crystal, symmetry, method, shear elastic modulus [GPa], tensile modulus [GPa]
Ba2MgIrO6, Fm-3m, r²SCAN, 80, 201
Bi2SeS2, R-3m, r²SCAN+rVV10, 21, 52
rhombohedral LuWC₂, R3̄m, r²SCAN, 190, 457
monoclinic Li₅US₅, C2/m, r²SCAN, 22, 56
cubic Mg₇Sn₂Sb₂, Fd3̄m, r²SCAN+rVV10, 31, 76
cubic KTeO₃, Fm3̄m, r²SCAN, 88, 220
Na2BiNi2V3O12, I41/acd, r²SCAN+U, 52, 134
MgBe3Se4, P-43m, r²SCAN, 38, 96